[HSE06 hybrid DFT] MnNb2O6 (manganese niobate) (P42/mnm, no. 136), in the CuNb2O6 lattice: computed E_gap = 2.16 eV
[evGW0@r²SCAN] NiAs-type beryllium selenide: computed E_gap = 1.11 eV [measured: BeSe (adamantine, F-43m): band gap 4.3 eV (300 K)]
[DFT-LDA] InBiSe2 (R3m, no. 160), under uniaxial strain of +1.5% in the [1-100] direction, other dimensions fixed (remark: doubtful: the k-points may have missed a band edge, or a crossing of bands): computed E_gap = 0.33 eV
[HSE06+D3] InSeI (indium selenoiodide) (P3m1, no. 156), in the InSeBr lattice: computed E_gap = 2.07 eV
[DD-PBE0] PbMg2ZnTe4 (Pmm2, no. 25): computed E_gap = 1.66 eV
[GGA-PBEsol] InGa3Al2N6 (C222, no. 21), (001)-plane biaxial strain: -1%: computed E_gap = 1.78 eV
[HSE06 hybrid DFT] UGeSe (I4/mmm, no. 139), ε_[001] = +1.5%, uniaxial: computed E_gap = 0.00 eV
[DSH] CsY2TlSe4 (P-6m2, no. 187): computed E_gap = 2.69 eV